- 6H-perovskite Ba3CaSb2O9: r2SCAN meta-GGA pressure shift rate of the highest-frequency vibrational mode 9.1 cm-1/GPa, mode Grüneisen parameter γ(ω_max) 1.21, smallest Gruneisen parameter of phonon modes at 50 cm-1 and above 0.33, bulk modulus 102 GPa
- CdBeSe2 (Pna2_1): r2SCAN meta-GGA pressure shift rate of the highest-frequency vibrational mode 9.9 cm-1/GPa, mode Grüneisen parameter γ(ω_max) 1.27, smallest Gruneisen parameter of phonon modes at 50 cm-1 and above -1.1, bulk modulus 64 GPa
- ordered CuGaSe0.5S1.5 (C2): r2SCAN meta-GGA pressure shift rate of the highest-frequency vibrational mode 6.7 cm-1/GPa, mode Grüneisen parameter γ(ω_max) 1.55, smallest Gruneisen parameter of phonon modes at 50 cm-1 and above -0.5, bulk modulus 81 GPa
- Nb7Ru6B8 (P6/m): r2SCAN meta-GGA pressure shift rate of the highest-frequency vibrational mode 4.1 cm-1/GPa, mode Grüneisen parameter γ(ω_max) 1.78, smallest Gruneisen parameter of phonon modes at 50 cm-1 and above 1.31, bulk modulus 290 GPa